Calculations on rock salt-type AlN:B,Y (4.17% B, 4.17% Y, relative to all cations) (no applied stress, one SQS realization with cell contents Al44B2Y2N48) with r2SCAN+rVV10 (remark: this method missed its lab check) yield an energy above the wurtzite phase of 352.9 meV per formula unit.